DFT results

According to transition-state theory on optB88-vdW//r2SCAN+rVV10, the reaction [C4H10O3Si]H* + Hf(NMe2)4 → [C4H10O3Si]Hf(NMe2)3* + HNMe2 (Hf(NMe2)4 = tetrakis(dimethylamido)hafnium) at a full inhibitor layer of butyltrihydroxysilane (bound by Si(nBu)(OH)3 + OH* → SiC4H11O3* + H2O; 4.2 per nm²), less one molecule per cell, on a-HfO2 (6.7 OH/nm²) (1.19 nm² supercell, gas pressure 10 Pa) (remark: not checked against measurements; one patch of a glass that a learned potential made; the reference layer relaxed to a lower form; with estimated vibrations) has a Arrhenius activation energy of the reaction from the adsorbed state (250 °C) of 0.09 eV, a log10 of the rate constant of the reaction from the adsorbed state in s⁻¹ (250 °C) of 9.5, a log10 of the reverse rate constant in s⁻¹ (250 °C) of 7.3 and a log10 of the reaction probability per collision (250 °C) of 0.0.